{"formula": "gaseous AgCl(C2H4)", "case": "name: chloro(ethylene)silver", "xc": "binary-encounter-Bethe (BEB) theory on Hartree-Fock orbitals with an ωB97M-V threshold", "remark": "not checked against measurements; Hartree-Fock's electronic state may differ from DFT's", "Maxwellian-averaged ionization rate coefficient at an electron temperature of 2 eV [m³/s]": 4.9e-16, "Maxwellian-averaged ionization rate coefficient at an electron temperature of 3 eV [m³/s]": 3.5e-15, "Maxwellian-averaged ionization rate coefficient at an electron temperature of 5 eV [m³/s]": 2e-14, "Maxwellian-averaged ionization rate coefficient at an electron temperature of 10 eV [m³/s]": 9.7e-14}
{"formula": "gaseous ClCO", "case": "name: chloroformyl radical", "xc": "binary-encounter-Bethe (BEB) theory on Hartree-Fock orbitals with an ωB97M-V threshold", "remark": "not checked against measurements", "Maxwellian-averaged ionization rate coefficient at an electron temperature of 2 eV [m³/s]": 7.2e-17, "Maxwellian-averaged ionization rate coefficient at an electron temperature of 3 eV [m³/s]": 6.9e-16, "Maxwellian-averaged ionization rate coefficient at an electron temperature of 5 eV [m³/s]": 5.4e-15, "Maxwellian-averaged ionization rate coefficient at an electron temperature of 10 eV [m³/s]": 3.2e-14}
{"formula": "gaseous BMe2(OSiH3)", "case": "name: dimethyl(siloxy)borane", "xc": "binary-encounter-Bethe (BEB) theory on Hartree-Fock orbitals with an ωB97M-V threshold", "remark": "not checked against measurements", "Maxwellian-averaged ionization rate coefficient at an electron temperature of 2 eV [m³/s]": 1.6e-16, "Maxwellian-averaged ionization rate coefficient at an electron temperature of 3 eV [m³/s]": 1.7e-15, "Maxwellian-averaged ionization rate coefficient at an electron temperature of 5 eV [m³/s]": 1.3e-14, "Maxwellian-averaged ionization rate coefficient at an electron temperature of 10 eV [m³/s]": 8e-14}
{"formula": "gaseous Si(OH)(OMe)2", "case": "name: hydroxodimethoxosilicon", "xc": "binary-encounter-Bethe (BEB) theory on Hartree-Fock orbitals with an ωB97M-V threshold", "remark": "not checked against measurements", "Maxwellian-averaged ionization rate coefficient at an electron temperature of 2 eV [m³/s]": 3.5e-16, "Maxwellian-averaged ionization rate coefficient at an electron temperature of 3 eV [m³/s]": 2.2e-15, "Maxwellian-averaged ionization rate coefficient at an electron temperature of 5 eV [m³/s]": 1.4e-14, "Maxwellian-averaged ionization rate coefficient at an electron temperature of 10 eV [m³/s]": 7.6e-14}
{"formula": "gaseous CrOF", "case": "name: fluorooxochromium", "xc": "binary-encounter-Bethe (BEB) theory on Hartree-Fock orbitals with an ωB97M-V threshold", "remark": "not checked against measurements; its ionization threshold is unsure; Hartree-Fock's electronic state may differ from DFT's", "Maxwellian-averaged ionization rate coefficient at an electron temperature of 2 eV [m³/s]": 5.5e-17, "Maxwellian-averaged ionization rate coefficient at an electron temperature of 3 eV [m³/s]": 5.1e-16, "Maxwellian-averaged ionization rate coefficient at an electron temperature of 5 eV [m³/s]": 4e-15, "Maxwellian-averaged ionization rate coefficient at an electron temperature of 10 eV [m³/s]": 2.6e-14}
{"formula": "gaseous ClO2", "case": "name: chlorine dioxide", "xc": "binary-encounter-Bethe (BEB) theory on Hartree-Fock orbitals with an ωB97M-V threshold", "remark": "not checked against measurements; its ionization threshold is unsure", "Maxwellian-averaged ionization rate coefficient at an electron temperature of 2 eV [m³/s]": 4.2e-17, "Maxwellian-averaged ionization rate coefficient at an electron temperature of 3 eV [m³/s]": 4.5e-16, "Maxwellian-averaged ionization rate coefficient at an electron temperature of 5 eV [m³/s]": 3.8e-15, "Maxwellian-averaged ionization rate coefficient at an electron temperature of 10 eV [m³/s]": 2.5e-14}
{"formula": "gaseous MeCp", "case": "name: methylcyclopentadienyl radical", "xc": "binary-encounter-Bethe (BEB) theory on Hartree-Fock orbitals with an ωB97M-V threshold", "remark": "not checked against measurements; its ionization threshold is unsure", "Maxwellian-averaged ionization rate coefficient at an electron temperature of 2 eV [m³/s]": 5.6e-16, "Maxwellian-averaged ionization rate coefficient at an electron temperature of 3 eV [m³/s]": 3.5e-15, "Maxwellian-averaged ionization rate coefficient at an electron temperature of 5 eV [m³/s]": 1.9e-14, "Maxwellian-averaged ionization rate coefficient at an electron temperature of 10 eV [m³/s]": 9.4e-14}
{"formula": "gaseous GeMe3(SiH3)", "case": "name: trimethyl(silyl)germane", "xc": "binary-encounter-Bethe (BEB) theory on Hartree-Fock orbitals with an ωB97M-V threshold", "remark": "not checked against measurements", "Maxwellian-averaged ionization rate coefficient at an electron temperature of 2 eV [m³/s]": 4.2e-16, "Maxwellian-averaged ionization rate coefficient at an electron temperature of 3 eV [m³/s]": 3.5e-15, "Maxwellian-averaged ionization rate coefficient at an electron temperature of 5 eV [m³/s]": 2.3e-14, "Maxwellian-averaged ionization rate coefficient at an electron temperature of 10 eV [m³/s]": 1.2e-13}
{"formula": "gaseous ZnMe2(NMe3)", "case": "name: dimethyl(trimethylamine)zinc", "xc": "binary-encounter-Bethe (BEB) theory on Hartree-Fock orbitals with an ωB97M-V threshold", "remark": "not checked against measurements", "Maxwellian-averaged ionization rate coefficient at an electron temperature of 2 eV [m³/s]": 5.1e-16, "Maxwellian-averaged ionization rate coefficient at an electron temperature of 3 eV [m³/s]": 3.7e-15, "Maxwellian-averaged ionization rate coefficient at an electron temperature of 5 eV [m³/s]": 2.4e-14, "Maxwellian-averaged ionization rate coefficient at an electron temperature of 10 eV [m³/s]": 1.3e-13}
{"formula": "gaseous SnMe2(tBu)", "case": "name: (tert-butyl)dimethyltin", "xc": "binary-encounter-Bethe (BEB) theory on Hartree-Fock orbitals with an ωB97M-V threshold", "remark": "not checked against measurements", "Maxwellian-averaged ionization rate coefficient at an electron temperature of 2 eV [m³/s]": 1e-15, "Maxwellian-averaged ionization rate coefficient at an electron temperature of 3 eV [m³/s]": 6e-15, "Maxwellian-averaged ionization rate coefficient at an electron temperature of 5 eV [m³/s]": 3.2e-14, "Maxwellian-averaged ionization rate coefficient at an electron temperature of 10 eV [m³/s]": 1.5e-13}
{"formula": "gaseous HfF3", "case": "name: hafnium trifluoride", "xc": "binary-encounter-Bethe (BEB) theory on Hartree-Fock orbitals with an ωB97M-V threshold", "remark": "not checked against measurements; Hartree-Fock's electronic state may differ from DFT's", "Maxwellian-averaged ionization rate coefficient at an electron temperature of 2 eV [m³/s]": 2.1e-16, "Maxwellian-averaged ionization rate coefficient at an electron temperature of 3 eV [m³/s]": 1.2e-15, "Maxwellian-averaged ionization rate coefficient at an electron temperature of 5 eV [m³/s]": 6.6e-15, "Maxwellian-averaged ionization rate coefficient at an electron temperature of 10 eV [m³/s]": 3.4e-14}
{"formula": "gaseous ReH2", "case": "name: rhenium dihydride", "xc": "binary-encounter-Bethe (BEB) theory on Hartree-Fock orbitals with an ωB97M-V threshold", "remark": "not checked against measurements; Hartree-Fock's electronic state may differ from DFT's; a ground state's spin is unsure", "Maxwellian-averaged ionization rate coefficient at an electron temperature of 2 eV [m³/s]": 2.8e-16, "Maxwellian-averaged ionization rate coefficient at an electron temperature of 3 eV [m³/s]": 2.1e-15, "Maxwellian-averaged ionization rate coefficient at an electron temperature of 5 eV [m³/s]": 1.2e-14, "Maxwellian-averaged ionization rate coefficient at an electron temperature of 10 eV [m³/s]": 5.4e-14}
{"formula": "gaseous Cu(PMe3)", "case": "name: (trimethylphosphine)copper", "xc": "binary-encounter-Bethe (BEB) theory on Hartree-Fock orbitals with an ωB97M-V threshold", "remark": "not checked against measurements; Hartree-Fock's electronic state may differ from DFT's", "Maxwellian-averaged ionization rate coefficient at an electron temperature of 2 eV [m³/s]": 3.7e-15, "Maxwellian-averaged ionization rate coefficient at an electron temperature of 3 eV [m³/s]": 1.2e-14, "Maxwellian-averaged ionization rate coefficient at an electron temperature of 5 eV [m³/s]": 3.8e-14, "Maxwellian-averaged ionization rate coefficient at an electron temperature of 10 eV [m³/s]": 1.3e-13}
{"formula": "gaseous TaCl5(SMe2)", "case": "name: pentachloro(dimethyl sulfide)tantalum", "xc": "binary-encounter-Bethe (BEB) theory on Hartree-Fock orbitals with an ωB97M-V threshold", "remark": "not checked against measurements; Hartree-Fock's electronic state may differ from DFT's", "Maxwellian-averaged ionization rate coefficient at an electron temperature of 2 eV [m³/s]": 4.2e-16, "Maxwellian-averaged ionization rate coefficient at an electron temperature of 3 eV [m³/s]": 4.2e-15, "Maxwellian-averaged ionization rate coefficient at an electron temperature of 5 eV [m³/s]": 3.2e-14, "Maxwellian-averaged ionization rate coefficient at an electron temperature of 10 eV [m³/s]": 1.8e-13}
{"formula": "gaseous SnOBr", "case": "name: bromooxotin", "xc": "binary-encounter-Bethe (BEB) theory on Hartree-Fock orbitals with an ωB97M-V threshold", "remark": "not checked against measurements", "Maxwellian-averaged ionization rate coefficient at an electron temperature of 2 eV [m³/s]": 2.9e-16, "Maxwellian-averaged ionization rate coefficient at an electron temperature of 3 eV [m³/s]": 2.4e-15, "Maxwellian-averaged ionization rate coefficient at an electron temperature of 5 eV [m³/s]": 1.5e-14, "Maxwellian-averaged ionization rate coefficient at an electron temperature of 10 eV [m³/s]": 7.1e-14}
{"formula": "gaseous RuO2(OH)", "case": "name: hydroxodioxoruthenium", "xc": "binary-encounter-Bethe (BEB) theory on Hartree-Fock orbitals with an ωB97M-V threshold", "remark": "not checked against measurements; its ionization threshold is unsure; Hartree-Fock's electronic state may differ from DFT's", "Maxwellian-averaged ionization rate coefficient at an electron temperature of 2 eV [m³/s]": 7.8e-17, "Maxwellian-averaged ionization rate coefficient at an electron temperature of 3 eV [m³/s]": 8.3e-16, "Maxwellian-averaged ionization rate coefficient at an electron temperature of 5 eV [m³/s]": 6.9e-15, "Maxwellian-averaged ionization rate coefficient at an electron temperature of 10 eV [m³/s]": 4.4e-14}
{"formula": "gaseous Si(NH2)(OMe)2", "case": "name: amidodimethoxosilicon", "xc": "binary-encounter-Bethe (BEB) theory on Hartree-Fock orbitals with an ωB97M-V threshold", "remark": "not checked against measurements", "Maxwellian-averaged ionization rate coefficient at an electron temperature of 2 eV [m³/s]": 4.5e-16, "Maxwellian-averaged ionization rate coefficient at an electron temperature of 3 eV [m³/s]": 2.8e-15, "Maxwellian-averaged ionization rate coefficient at an electron temperature of 5 eV [m³/s]": 1.6e-14, "Maxwellian-averaged ionization rate coefficient at an electron temperature of 10 eV [m³/s]": 8.6e-14}
{"formula": "gaseous TaHF4", "case": "name: tetrafluorohydridotantalum", "xc": "binary-encounter-Bethe (BEB) theory on Hartree-Fock orbitals with an ωB97M-V threshold", "remark": "not checked against measurements; Hartree-Fock's electronic state may differ from DFT's", "Maxwellian-averaged ionization rate coefficient at an electron temperature of 2 eV [m³/s]": 2.2e-17, "Maxwellian-averaged ionization rate coefficient at an electron temperature of 3 eV [m³/s]": 3.1e-16, "Maxwellian-averaged ionization rate coefficient at an electron temperature of 5 eV [m³/s]": 3.5e-15, "Maxwellian-averaged ionization rate coefficient at an electron temperature of 10 eV [m³/s]": 2.9e-14}
{"formula": "gaseous Ni(CO)(N2)", "case": "name: carbonyl(dinitrogen)nickel", "xc": "binary-encounter-Bethe (BEB) theory on Hartree-Fock orbitals with an ωB97M-V threshold", "remark": "not checked against measurements; its ionization threshold is unsure; Hartree-Fock's electronic state may differ from DFT's", "Maxwellian-averaged ionization rate coefficient at an electron temperature of 2 eV [m³/s]": 3.1e-16, "Maxwellian-averaged ionization rate coefficient at an electron temperature of 3 eV [m³/s]": 1.7e-15, "Maxwellian-averaged ionization rate coefficient at an electron temperature of 5 eV [m³/s]": 9.4e-15, "Maxwellian-averaged ionization rate coefficient at an electron temperature of 10 eV [m³/s]": 4.8e-14}
{"formula": "gaseous SiMeCl2", "case": "name: dichloro(methyl)silicon", "xc": "binary-encounter-Bethe (BEB) theory on Hartree-Fock orbitals with an ωB97M-V threshold", "remark": "not checked against measurements", "Maxwellian-averaged ionization rate coefficient at an electron temperature of 2 eV [m³/s]": 3.3e-16, "Maxwellian-averaged ionization rate coefficient at an electron temperature of 3 eV [m³/s]": 2.5e-15, "Maxwellian-averaged ionization rate coefficient at an electron temperature of 5 eV [m³/s]": 1.6e-14, "Maxwellian-averaged ionization rate coefficient at an electron temperature of 10 eV [m³/s]": 8.4e-14}
{"formula": "gaseous CS2", "case": "name: carbon disulfide", "xc": "binary-encounter-Bethe (BEB) theory on Hartree-Fock orbitals with an ωB97M-V threshold", "remark": "not checked against measurements", "Maxwellian-averaged ionization rate coefficient at an electron temperature of 2 eV [m³/s]": 3.2e-16, "Maxwellian-averaged ionization rate coefficient at an electron temperature of 3 eV [m³/s]": 2.4e-15, "Maxwellian-averaged ionization rate coefficient at an electron temperature of 5 eV [m³/s]": 1.4e-14, "Maxwellian-averaged ionization rate coefficient at an electron temperature of 10 eV [m³/s]": 6.6e-14}
{"formula": "gaseous ZnMe2(PH3)", "case": "name: dimethyl(phosphine)zinc", "xc": "binary-encounter-Bethe (BEB) theory on Hartree-Fock orbitals with an ωB97M-V threshold", "remark": "not checked against measurements", "Maxwellian-averaged ionization rate coefficient at an electron temperature of 2 eV [m³/s]": 4.1e-16, "Maxwellian-averaged ionization rate coefficient at an electron temperature of 3 eV [m³/s]": 3.2e-15, "Maxwellian-averaged ionization rate coefficient at an electron temperature of 5 eV [m³/s]": 2e-14, "Maxwellian-averaged ionization rate coefficient at an electron temperature of 10 eV [m³/s]": 1e-13}
{"formula": "gaseous InCl2(OCH2CF3)", "case": "name: dichloro(2,2,2-trifluoroethoxo)indium", "xc": "binary-encounter-Bethe (BEB) theory on Hartree-Fock orbitals with an ωB97M-V threshold", "remark": "not checked against measurements", "Maxwellian-averaged ionization rate coefficient at an electron temperature of 2 eV [m³/s]": 2.1e-16, "Maxwellian-averaged ionization rate coefficient at an electron temperature of 3 eV [m³/s]": 2.1e-15, "Maxwellian-averaged ionization rate coefficient at an electron temperature of 5 eV [m³/s]": 1.6e-14, "Maxwellian-averaged ionization rate coefficient at an electron temperature of 10 eV [m³/s]": 9.3e-14}
{"formula": "gaseous GaMe(NEt2)", "case": "name: (diethylamido)(methyl)gallium", "xc": "binary-encounter-Bethe (BEB) theory on Hartree-Fock orbitals with an ωB97M-V threshold", "remark": "not checked against measurements", "Maxwellian-averaged ionization rate coefficient at an electron temperature of 2 eV [m³/s]": 8.1e-16, "Maxwellian-averaged ionization rate coefficient at an electron temperature of 3 eV [m³/s]": 4.8e-15, "Maxwellian-averaged ionization rate coefficient at an electron temperature of 5 eV [m³/s]": 2.7e-14, "Maxwellian-averaged ionization rate coefficient at an electron temperature of 10 eV [m³/s]": 1.3e-13}